1. LaY2B6 in R-3m, +3% biaxial strain in the (0001) plane, other dimensions held: LDA DOS near EF (about ±0.2 eV) 0.425 states/eV per atom
2. CeIrGe₃ in I4mm, No. 107: HSE06 net magnetic moment μ 0.20 μB per atom
3. SrLiP in P6₃/mmc, No. 194: MACE-MPA-0 (machine-learned potential) Voigt–Reuss–Hill shear modulus 32.25 GPa, Young's modulus (Voigt–Reuss–Hill average) 78.45 GPa, C11 99.86 GPa, C12 26.89 GPa, C13 24.95 GPa, C33 68.30 GPa
4. Cd5Hg2STe6 in Cm: evGW@r2SCAN computed Eg (direct) 0.984 eV
5. HfZrRuCo in F4̄3m, No. 216: MS0 DOS near EF (about ±0.2 eV) 0.392 states/eV per atom, Fermi-surface average of vF 4.524 10⁵ m/s, spin polarization near the Fermi level 48.43 %, largest single-site spin moment (m_max) 1.514 Bohr magnetons
6. Hf₂MoCo₆Al₃ in P4/mmm, No. 123, +3.6% (001) biaxial strain, out-of-plane dimension fixed: PBEsol mean nearest-neighbour distance 2.614 angstrom, d_min(Mo–first shell) 2.601 angstrom, longest Mo–X distance (X = first-shell neighbor) 3.092 angstrom
7. Sr₂MgH₆ in P3̄m1, No. 164, +2% [112̄0] uniaxial strain, lateral dimensions fixed: r²SCAN (remark: doubtful) me* 0.43 m_0
8. Hg₂CrAl₃O₈ in R3̄m, No. 166: PET-OMat-S (machine-learned potential) (remark: without LO-TO splitting) highest-frequency Γ mode without LO–TO splitting 709 cm^-1
9. W₂O₅ in C2/c, No. 15, -3% (001) biaxial strain, out-of-plane dimension fixed: AM05 DOS near EF (about ±0.4 eV) 0.307 states/eV per atom, strain energy 28.57 meV/atom, ⟨σ∥⟩ (tension positive) -13.46 GPa
10. Sc5Ga3N8 in Cmm2: RPA@r2SCAN E_f -1.33 eV atom⁻¹
11. KBaMo₆S₆ in P6̄, No. 174: HSE06 computed electronic band gap 0.00 eV
12. Ru₈Si in I4/mmm, No. 139, +2.4% uniaxial strain parallel to [110]: PET-OMat-S (machine-learned potential) V/N 13.8 Å3/atom